DFT results

With HSE06, we obtain for near-interface regular oxygen atom, a-Al$_{2}$O$_{3}$ on a-InGaZnO$_{4}$ (3.2 Å into the amorphous Al2O3 from interface 1, total charge +1, reaction: O-H → H on another O, sought towards the channel's middle) (remark: one path at one site in one model; not checked against measurements) a forward energy barrier of 0.81 eV. Calculations on a Si dangling bond (backed by two C and one N) near the interface of nitrided SiO2 on 4H-SiC(11-20) (0.6 Å into the 4H-SiC from interface 1, total charge 0, reaction: Si-H + HCl → Si-Cl + H2) with HISS (remark: one path at one site in one model; not checked against measurements) yield a forward energy barrier of 0.87 eV, a barrier height for the reverse reaction of 1.84 eV and a ΔE$_{rxn}$ of -0.97 eV. With HSE06, we obtain for a Si dangling bond (backed by three Si, a centre of the Pb family) near the interface of SiO$_{2}$ on fully strained Si$_{0.75}$Ge$_{0.25}$(110) (a$_{∥}$ = a_Si) (0.7 Å into the Si0.75Ge0.25 from interface 2, total charge +1, reaction: Si-H + H in a bond of the channel → bare Si + H2) (remark: one path at one site in one model; the H2 is bound to the site; an end point may not be fully relaxed; this method missed its lab check) a forward energy barrier of 0.88 eV, a barrier height for the reverse reaction of 0.68 eV and a ΔE$_{rxn}$ of 0.20 eV. With r2SCAN+rVV10, we obtain for an O vacancy near the interface of amorphous SiO2 on amorphous InGaZnO4 (model 2) (5.4 Å into the amorphous SiO2 from interface 1, total charge 0, reaction: Si-Si + H2O → Si-OH + H-Si) (remark: one path at one site in one model; may include a change elsewhere in the stack; not checked against measurements) a forward energy barrier of 2.44 eV, a barrier height for the reverse reaction of 2.46 eV and a ΔE$_{rxn}$ of -0.02 eV. With HISS, we obtain for a Si dangling bond (backed by three Si, a model of the Pb1 centre) near the interface of SiO$_{2}$ on (001) silicon (0.6 Å into the Si from interface 2, total charge 0, reaction: Si-H + HF → Si-F + H2) (remark: one path at one site in one model; not checked against measurements) a forward energy barrier of 1.76 eV. With r2SCAN, we obtain for an Al dangling bond (backed by three N) near the interface of Si$_{3}$N$_{4}$ on the polar faces of Al$_{0.25}$Ga$_{0.75}$N (0.7 Å into the Al0.25Ga0.75N from interface 1, the metal face, (0001), of Al0.25Ga0.75N against Si3N4, total charge 0, reaction: Al-H + H′2 → Al-H′ + HH′) (remark: one path at one site in one model; more than one step, with one saddle converged; not checked against measurements) a forward energy barrier of 0.95 eV and a barrier height for the reverse reaction of 0.95 eV. Calculations on a regular Zn-O bond near the interface of amorphous HfO2 on amorphous InGa3Zn2O8 (0.3 Å into the amorphous HfO2 from interface 1, total charge 0, reaction: Zn-O + H2O → Zn-OH + H-O) with r2SCAN+rVV10 (remark: one path at one site in one model; not checked against measurements) yield a forward energy barrier of 1.08 eV, a barrier height for the reverse reaction of 0.76 eV and a ΔE$_{rxn}$ of 0.32 eV. Calculations on near-interface regular oxygen atom, a-Al$_{2}$O$_{3}$ on a-InGa$_{3}$Zn$_{2}$O$_{8}$ (5.2 Å into the amorphous Al2O3 from interface 1, total charge +1, reaction: O-H → H on another O, sought towards the channel's middle) with r2SCAN (remark: one path at one site in one model; the reactants have a lower arrangement; not checked against measurements) yield a forward energy barrier of 0.48 eV and a ΔE$_{rxn}$ of -0.61 eV. Calculations on Ge dangling bond back-bonded to two Ge and one O near the Al$_{2}$O$_{3}$/Ge(001) interface (0.3 Å into the Ge from interface 2, the lower (001) face of Ge against Al2O3, total charge 0, reaction: Ge• + H2 → Ge-H + H) with r2SCAN+rVV10 (remark: one path at one site in one model; the released atom ends up bonded, not free; an end point may not be fully relaxed; more than one step, with one saddle converged; the path dips below its start; not checked against measurements) yield a forward energy barrier of 0.92 eV. With r2SCAN, we obtain for silicon dangling bond with two N neighbors and one O neighbor, near the interface between Si(001) and Si$_{2}$N$_{2}$O (3.4 Å into the amorphous Si2N2O from interface 2, total charge 0, reaction: Si-H + NH3 → Si-NH2 + H2) (remark: one path at one site in one model; the bonds that change differ from those named; not checked against measurements) a forward energy barrier of 2.37 eV, a barrier height for the reverse reaction of 0.96 eV and a ΔE$_{rxn}$ of 1.41 eV. Calculations on an O vacancy near the interface of Si4O5N2 on Si(001) (0.3 Å into the amorphous Si4O5N2 from interface 1, total charge 0, reaction: Si-Si + H2 → Si-H + H-Si) with r2SCAN (remark: one path at one site in one model; not checked against measurements) yield a forward energy barrier of 1.40 eV, a barrier height for the reverse reaction of 2.22 eV and a ΔE$_{rxn}$ of -0.82 eV. Calculations on an unsaturated Si bond (backing atoms Ge, Ge, Si) in the vicinity of the boundary between HfO$_{2}$/SiO$_{2}$ and Si$_{0.75}$Ge$_{0.25}$(001) constrained to the Si in-plane lattice parameter (0.6 Å into the Si0.75Ge0.25 from interface 4, the lower (001) face of Si0.75Ge0.25 against SiO2, total charge +1, reaction: Si-H + H on an anion → bare Si + H2) with HSE06 (remark: one path at one site in one model; an end point may not be fully relaxed; this method missed its lab check) yield a forward energy barrier of 0.47 eV. Calculations on vacant O site near the boundary between non-crystalline HfO$_{2}$ and non-crystalline SiO$_{2}$ (1.5 Å into the amorphous SiO2 from interface 1, total charge +1, reaction: H in the O vacancy → the vacancy + H on a nearby anion) with HSE06 (remark: one path at one site in one model; may include a change elsewhere in the stack; not checked against measurements) yield a forward energy barrier of 2.50 eV, a barrier height for the reverse reaction of 0.47 eV and a ΔE$_{rxn}$ of 2.03 eV. With HISS, we obtain for an O vacancy near the interface of amorphous Al2O3 on bixbyite In2O3(001) (0.0 Å into the bixbyite In2O3 from interface 1, total charge +2, reaction: H in the O vacancy + H on a nearby anion → the vacancy + H2) (remark: one path at one site in one model; not checked against measurements) a forward energy barrier of 1.38 eV, a barrier height for the reverse reaction of 0.14 eV and a ΔE$_{rxn}$ of 1.24 eV. Calculations on a Si dangling bond (backed by three N) near the interface of Si3N4 on the polar faces of GaN (5.1 Å into the amorphous Si3N4 from interface 2, the N face, (000-1), of GaN against Si3N4, total charge 0, reaction: Si• + NH3 → Si-NH2 + H) with RPBE (remark: one path at one site in one model; the bonds that change differ from those named; the released atom ends up bonded, not free; a carrier stays in the bands, so the reacting atoms have another charge; not checked against measurements) yield a forward energy barrier of 0.60 eV, a barrier height for the reverse reaction of 0.58 eV and a ΔE$_{rxn}$ of 0.02 eV. With RPBE, we obtain for a silicon dangling bond back-bonded to three silicon atoms near the interface of HfO$_{2}$ with Si(001) (0.7 Å into the Si from interface 2, the lower (001) face of Si against HfO2, total charge 0, reaction: Si• + H2 → Si-H + H) (remark: one path at one site in one model; the released atom ends up bonded, not free; the same calculation in HSE06 missed its lab check) a forward energy barrier of 0.96 eV, a barrier height for the reverse reaction of 0.98 eV and a ΔE$_{rxn}$ of -0.02 eV. Calculations on the arsenic dangling bond backed by two gallium atoms in the vicinity of the interface of Al$_{2}$O$_{3}$ with arsenic-terminated GaAs(001) (0.7 Å into the GaAs from interface 1, the upper As-terminated (001) face of GaAs against Al2O3, total charge 0, reaction: As-H → bare As + H in a nearby bond) with HISS (remark: one path at one site in one model; the bonds that change differ from those named; not checked against measurements) yield a forward energy barrier of 1.84 eV, a barrier height for the reverse reaction of 0.71 eV and a ΔE$_{rxn}$ of 1.13 eV. With r2SCAN, we obtain for vacant O site near the boundary between non-crystalline ZrO$_{2}$ and non-crystalline SiO$_{2}$ (0.3 Å into the amorphous ZrO2 from interface 1, total charge +1, reaction: H in the O vacancy → the vacancy + H on a nearby anion) (remark: one path at one site in one model; may include a change elsewhere in the stack; not checked against measurements) a forward energy barrier of 2.09 eV, a barrier height for the reverse reaction of 0.12 eV and a ΔE$_{rxn}$ of 1.98 eV. With r2SCAN, we obtain for vacant O site near the boundary between non-crystalline Al$_{2}$O$_{3}$ and non-crystalline In$_{3}$GaZn$_{2}$O$_{8}$ (5.2 Å into the amorphous Al2O3 from interface 1, total charge +1, reaction: H in the O vacancy → the vacancy + H on a nearby anion) (remark: one path at one site in one model; not checked against measurements) a forward energy barrier of 3.47 eV, a barrier height for the reverse reaction of 1.29 eV and a ΔE$_{rxn}$ of 2.18 eV. Calculations on a normal As-As bond close to the interface between Al$_{2}$O$_{3}$ and the As-terminated In$_{0.5}$Ga$_{0.5}$As(001) surface (1.2 Å into the In0.5Ga0.5As from interface 1, the upper As-terminated (001) face of In0.5Ga0.5As against Al2O3, total charge 0, reaction: among the atoms of As-As + HF, a step that breaks As-As, Al-O and F-H and forms As-As, As-H, Al-F and Al-F) with r2SCAN (remark: one path at one site in one model; a more direct path may be much lower; an end point may not be fully relaxed; the path dips below its start; not checked against measurements) yield a forward energy barrier of 0.29 eV. Calculations on a regular In-O bond near the interface of amorphous HfO2 on amorphous In3GaZn2O8 (2.3 Å into the amorphous In3GaZn2O8 from interface 1, total charge 0, reaction: In-O + H2 → In-H + H-O) with RPBE (remark: one path at one site in one model; the bonds that change differ from those named; not checked against measurements) yield a forward energy barrier of 1.13 eV, a barrier height for the reverse reaction of 0.59 eV and a ΔE$_{rxn}$ of 0.54 eV. With RPBE, we obtain for regular Zn-O bond near the a-HfO$_{2}$/a-InGaZnO$_{4}$ interface (0.4 Å into the amorphous HfO2 from interface 1, total charge 0, reaction: Zn-O + H2O → Zn-OH + H-O) (remark: one path at one site in one model; not checked against measurements) a forward energy barrier of 1.15 eV, a barrier height for the reverse reaction of 1.19 eV and a ΔE$_{rxn}$ of -0.03 eV. With RPBE, we obtain for a regular Zn-O bond near the interface of amorphous Al2O3 on amorphous InGaZn4O7 (0.1 Å into the amorphous InGaZn4O7 from interface 2, total charge 0, reaction: Zn-O + H2 → Zn-H + H-O) (remark: one path at one site in one model; not checked against measurements) a forward energy barrier of 0.92 eV, a barrier height for the reverse reaction of 0.93 eV and a ΔE$_{rxn}$ of -0.01 eV. Calculations on a near-interface dangling-bond defect on a Si atom bonded to two other Si atoms and one O, in Al-doped HfO$_{2}$/SiO$_{2}$ on (001) silicon (0.5 Å into the Si from interface 1, the upper (001) face of Si against SiO2, total charge 0, reaction: Si• + H2 → Si-H + H) with HISS (remark: one path at one site in one model; the same calculation in HSE06 missed its lab check) yield a forward energy barrier of 0.89 eV, a barrier height for the reverse reaction of 0.07 eV and a ΔE$_{rxn}$ of 0.82 eV. Calculations on regular In-O bond near the a-HfO$_{2}$/a-In$_{2}$O$_{3}$ interface (1.1 Å into the amorphous In2O3 from interface 2, total charge 0, reaction: In-O + H2 → In-H + H-O) with r2SCAN (remark: one path at one site in one model; an end point may not be fully relaxed; not checked against measurements) yield a forward energy barrier of 0.27 eV, a barrier height for the reverse reaction of 0.67 eV and a ΔE$_{rxn}$ of -0.40 eV.